Calculated properties

Calculations on CoMoWTi (space group #44) (+1% strain along the [010] axis, no transverse cell relaxation) with PBEsol yield a density of states within about 0.2 eV of the Fermi level of 1.018 states/eV per atom, a mean Fermi velocity of 3.175 10⁵ m/s, a spin polarisation near the Fermi level of 6.81 %, a largest spin moment on one atom of 0.947 μB, an energy relative to the unstrained cell of 1.412 meV/atom and a uniaxial stress, positive in tension of 3.415 GPa.

With TPSS, we obtain for NiTaGe (space group #189) a theoretical band gap of 0.00 eV.

With HSE06, we obtain for Li5NiTi2 (space group #139) a formation energy of 0.32 eV per atom.

With HSE06, we obtain for Al2HfF8 (space group #12) a theoretical smallest direct gap of 4.025 eV and a hole mass (harmonic mean over directions) of 2.015 m_e.

Calculations on CdMgSe2 (space group #122) with HSE06 yield a theoretical band gap of 2.55 eV.

With HSE06, we obtain for FeHfAs (space group #189) (lattice fixed to that of NbFeAs) (remark: doubtful: it relaxed to a cell whose proportions differ from the given one's by over 8%) a theoretical band gap of 0.00 eV.

With r2SCAN, we obtain for Ni4PdPtRu2 (space group #25) (biaxially strained by +2% in the (010) plane) a density of states within about 0.2 eV of the Fermi level of 1.694 states/eV per atom, an energy relative to the unstrained cell of 8.105 meV/atom and a mean in-plane stress, positive in tension of 5.111 GPa.

With r2SCAN, we obtain for Sn2Mg2SiO8 (space group #12) a formation energy of -2.31 eV per atom.

Calculations on Mg3Mn3Se2Te4 (space group #8) with r2SCAN yield a net magnetic moment of 1.25 μB per atom.

Calculations on GaZn2AgS2Se2 (space group #8) with r2SCAN yield a hole mass (harmonic mean over directions) of 0.471 m_e.

With PET-OMAD-S+D3(BJ) (machine-learned potential), we obtain for InSbSeTe2 (space group #160) (at 6 GPa) a volume of 24.8 Å³ per atom.

Calculations on CoFe4Mn3 (space group #10) (at 5 GPa) with PBEsol+DMFT yield a largest lasting moment of a d shell in the paramagnet of 1.563 μB and a largest instantaneous moment of a d shell of 2.463 μB.

With HSE06, we obtain for Ti2NbPt (space group Ama2) a theoretical band gap of 0.00 eV.

With SevenNet-0 (machine-learned potential), we obtain for Ga2In2YN5 (space group #71) a volume of 12.1 Å³ per atom.

With PBEsol, we obtain for Pt5Pu (space group #160) a lattice constant a of 5.239 Å, a lattice constant c of 12.85 Å, a density of 19.88 g/cm³ and a mean distance to the nearest neighbour of 2.763 Å.

With TASK, we obtain for LiYBaTe3 (space group #11) (remark: doubtful) a hole mass (harmonic mean over directions) of 0.678 m_e.